zinc-blende GaAs, point defect Pt_Ga, charge 0, spin 3/2, about Td symmetry, nucleus: Ga with 4 As at 2.45 to 2.46 Å, 8.01 Å from the atom with the most spin, mean of 12 alike by hybrid DFT (HSE06) (remark: the ground state is unsure; the isotropic part lacks core polarization) → smallest-magnitude principal value of the ⁶⁹Ga hyperfine tensor 4.64 MHz, gallium-69 hyperfine parameter along the principal axis of second-strongest coupling 4.68 MHz, gallium-69 hyperfine parameter along the principal axis of strongest coupling 6.48 MHz
hydrogen-terminated germanium (111) with one Ge-H bond per top-layer atom, etch step (*Ge)3Ge(OCH3) + H2O(g) → (*Ge)2Ge(OCH3)(OH) + *GeH (H2O breaking the Ge-Ge back bond), lateral cell size: 1.25 nm² by transition-state theory on rev-vdW-DF2//r2SCAN+rVV10 (remark: r2SCAN+rVV10 missed its lab check on barriers) → common logarithm of the rate in s⁻¹ per empty site for crossing the barrier from the gas at 1 Torr and 25 °C -25.5, common logarithm of the rate in s⁻¹ per empty site for crossing the barrier from the gas at 1 Torr and 250 °C -13.5, common logarithm of the rate in s⁻¹ per empty site for crossing the barrier from the gas at 1 Torr and 600 °C -7.0, decadic logarithm of the barrier-crossing rate constant in s⁻¹ from the adsorbed state at 25 °C -21.0, decadic logarithm of the barrier-crossing rate constant in s⁻¹ from the adsorbed state at 250 °C -7.2, decadic logarithm of the barrier-crossing rate constant in s⁻¹ from the adsorbed state at 600 °C 0.2
cubic boron nitride (space group F-43m, cubic), Cu on the B site, charge 0, spin 1, about C2v symmetry, nucleus: N with 3 B at 1.49 to 1.53 Å and 1 Cu at 1.79 Å, 1.79 Å from the atom with the most spin, mean of 2 alike by r2SCAN on HSE06 geometries → ¹⁴N quadrupole coupling constant e²qQ/h -1.57 MHz, spin-up minus spin-down electron count in the atom's Voronoi cell 0.132 electrons
GeSe in the amorphous state, reaction Ge-Se + H2O → Ge-OH + H-Se of one molecule with one Ge-Se bond, one Ge–Se–Ge linkage of 94° picked for low TS energy, reacting bond 2.43 Å, with 2 Se and 2 Ge on the attacked Ge and 2 Ge on the leaving Se by transition-state theory on r2SCAN+rVV10 (remark: not checked against measurements; a learned potential made the glass; may be several orders of magnitude too high; the highest of 2 saddles; no tunnelling or back reaction) → log10 of the first-order rate constant in s⁻¹ at 25 °C for a molecule adjacent to the bond 2.7, decadic logarithm of the rate in s⁻¹, normalised per bond, with the dissolved molecules in equilibrium with 1 bar of gas at 25 °C -1.3
interstitial H in amorphous Al-Sn-Zn oxide (Al:Sn:Zn = 1:2:4) by HISS (remark: a learned potential made the glass; not checked against measurements) → standard deviation over sites of the lowest single-hop barrier for proton transfer to another O, charge +1 0.29 eV
a free-standing (001) film of 6 cation layers cut from polar orthorhombic (Pca21) ZrO2, polar axis c, with 1 × (O added as a peroxide) on each face per 27 Å² cell, faces named by its polarization as cut by r2SCAN+rVV10 (remark: not checked against measurements; the film left that phase as it relaxed, and what it became depends on the search) → vacuum level of the positively polarized surface relative to the negatively polarized surface 0.00 eV
gaseous GaBr3(OMe2), name: tribromo(dimethyl ether)gallium by CCSD(T)//ωB97X-D3(BJ) (remark: not checked against measurements) → vertical ionization energy 10.19 eV, adiabatic ionisation potential (AIP) 9.52 eV, adiabatic electron affinity (anion is a weakly bound complex of fragments) 1.20 eV, vertical electron detachment energy of the weakly bound anionic fragment complex 3.33 eV
bixbyite-structure Y₂O₃(111) fluorinated to 3.1 F per nm², reaction YI* + F* + HI(g) → YI2* + HF(g) at a top Y atom (originally bonded to 3 O and 3 F), in-plane supercell area: 1.94 nm2 by RPBE//r2SCAN+rVV10 (remark: not checked against measurements; a state may be metastable) → reaction energy of the ligand's uptake 0.57 eV